Simulation summary

Within r²SCAN, LaRh2Al2 [P4/nmm, #129] is found to have a density of 7.02 g/cc, a formation energy ΔEcp relative to the most competing phases of 43 meV per atom, a cohesive energy of 5.34 eV per atom and a Fermi-level density of states of 0.46 per eV per atom.
Within r²SCAN, Au6CdIn [Amm2, #38] is found to have a density of 16.10 g/cc, a formation energy ΔEcp relative to the most competing phases of 1 meV per atom, a cohesive energy of 3.15 eV per atom and a Fermi-level density of states of 0.30 per eV per atom.
TaVMo2B4 [Cm, #8] was studied in r²SCAN, where its density equals 9.47 g/cc, its formation energy ΔEcp relative to the most competing phases equals 16 meV per atom, its cohesive energy equals 6.79 eV per atom and its Fermi-level density of states equals 0.41 per eV per atom.
RuCuBe2 [P4/mmm, #123] was studied in r²SCAN, where its density equals 7.52 g/cc, its formation energy ΔEcp relative to the most competing phases equals 23 meV per atom, its cohesive energy equals 4.75 eV per atom and its Fermi-level density of states equals 0.29 per eV per atom.